DFT results

ZrGeTe (space group P4/nmm) (r2SCAN lattice parameters and atomic positions) was studied in LAK + Boltzmann transport with a constant mean free path (remark: not checked against measurements), where its transverse orbital magnetoresistance Δρ/ρ (averaged over three axes, with field times mean free path at 100 T nm) equals 3.9 %, its transverse orbital magnetoresistance Δρ/ρ (averaged over three axes, with field times mean free path at 1000 T nm) equals 130 %, its longitudinal orbital magnetoresistance Δρ/ρ (averaged over three axes, with field times mean free path at 100 T nm) equals 3.0 % and its longitudinal orbital magnetoresistance Δρ/ρ (averaged over three axes, with field times mean free path at 1000 T nm) equals 55 %.

Within HSE06 + Boltzmann transport with a constant mean free path, Mn5Si3-type Y5Si3 (r2SCAN lattice parameters and atomic positions) (remark: not checked against measurements) is found to have a transverse orbital magnetoresistance Δρ/ρ (averaged over three axes, with field times mean free path at 100 T nm) of 2.1 %, a transverse orbital magnetoresistance Δρ/ρ (averaged over three axes, with field times mean free path at 1000 T nm) of 37 %, a longitudinal orbital magnetoresistance Δρ/ρ (averaged over three axes, with field times mean free path at 100 T nm) of 0.87 % and a longitudinal orbital magnetoresistance Δρ/ρ (averaged over three axes, with field times mean free path at 1000 T nm) of 11 %.

ScAgGe (space group P-62m) (r2SCAN lattice parameters and atomic positions) was studied in r2SCAN + SOC + Boltzmann transport with a constant mean free path (remark: not checked against measurements), where its transverse orbital magnetoresistance Δρ/ρ (averaged over three axes, with field times mean free path at 100 T nm) equals 2.9 %, its transverse orbital magnetoresistance Δρ/ρ (averaged over three axes, with field times mean free path at 1000 T nm) equals 120 %, its longitudinal orbital magnetoresistance Δρ/ρ (averaged over three axes, with field times mean free path at 100 T nm) equals 1.0 % and its longitudinal orbital magnetoresistance Δρ/ρ (averaged over three axes, with field times mean free path at 1000 T nm) equals 22 %.

α-MoSi2 (space group I4/mmm) (r2SCAN lattice parameters and atomic positions) was studied in r2SCAN + Boltzmann transport with a constant mean free path (remark: not checked against measurements), where its transverse orbital magnetoresistance Δρ/ρ (averaged over three axes, with field times mean free path at 100 T nm) equals 0.47 %, its transverse orbital magnetoresistance Δρ/ρ (averaged over three axes, with field times mean free path at 1000 T nm) equals 29 %, its longitudinal orbital magnetoresistance Δρ/ρ (averaged over three axes, with field times mean free path at 100 T nm) equals 0.010 % and its longitudinal orbital magnetoresistance Δρ/ρ (averaged over three axes, with field times mean free path at 1000 T nm) equals 0.40 %.